Simulation summary

| compound | symmetry | theory | result |
|---|---|---|---|
| TlBaI3 | Pnma | r2SCAN | magnetic moment 0.00 μB/atom |
| tetragonal MnTiO4 | P4/m, #83 | r2SCAN+U | mean atomic volume 12.1 Å^3/atom |